According to r2SCAN+rVV10, AuNpI5 (C2/c) has an EFG V_zz (Au) of 31.0 ×10²¹ V/m², an Au quadrupolar asymmetry parameter η_Q of 0.55, an abs(C_Q) for Au of 410 MHz and a highest Au NQR frequency of 215 MHz.